DFT results

compound & space group & case & functional & result \\
\hline
AuLuOsY & F-43m, No. 216 & - & PET-MAD-S 1.6 (machine-learned potential) & lowest optical phonon at the zone centre (negative if imaginary) 88.36 cm⁻¹ \\
hexagonal WC & P-6m2 & - & r²SCAN & lowest optical phonon at the zone centre (negative if imaginary) 568.4 cm⁻¹ \\
HfMoN2 & P-6m2, No. 187 & -4.5% biaxial (0001) strain at constant perpendicular cell length & PET-OMAD-S (machine-learned potential) & lowest optical phonon at the zone centre (negative if imaginary) 70.44 cm⁻¹ \\
SiGe7 & P3m1 & -3% uniaxial strain along [0001] & DFT-LDA & lowest optical phonon at the zone centre (negative if imaginary) 46.88 cm⁻¹ \\
AsGaInP & P3m1, No. 156 & ε_biax = -0.8% in the (0001) plane & GFN1-xTB (tight binding) & lowest optical phonon at the zone centre (negative if imaginary) 37.37 cm⁻¹ \\
AlCu2Ti & P4/mmm, No. 123 & - & RPBE & lowest optical phonon at the zone centre (negative if imaginary) 118.2 cm⁻¹ \\
Ag2Li4SnZn & R3m, No. 160 & - & MACE-MPA-0 (machine-learned potential) & lowest optical phonon at the zone centre (negative if imaginary) 53.58 cm⁻¹ \\
wurtzite InP & P63mc & +0.8% uniaxial strain along [1-100] & GGA-PBEsol & lowest optical phonon at the zone centre (negative if imaginary) 52.03 cm⁻¹ \\
Al2BN3 & P3m1, No. 156 & - & GGA-PBEsol & lowest optical phonon at the zone centre (negative if imaginary) 120.5 cm⁻¹; mean electronic relative permittivity 4.823; long-wavelength refractive index (mean over directions) 2.196; birefringence (extraordinary less ordinary index) -0.014 \\
Br6OsTl2 & Fm-3m, No. 225 & - & GGA-PBEsol & lowest optical phonon at the zone centre (negative if imaginary) -28.07 cm⁻¹ \\
Al2PAs & R3m & +0.5% biaxial strain in the (0001) plane & GGA-PBEsol & lowest optical phonon at the zone centre (negative if imaginary) 85.79 cm⁻¹; mean electronic relative permittivity 8.929 \\
CdClHgP & Pmm2, No. 25 & ε_biax = +2.4% in the (010) plane & MACE-MPA-0 (machine-learned potential) & lowest optical phonon at the zone centre (negative if imaginary) 45.32 cm⁻¹ \\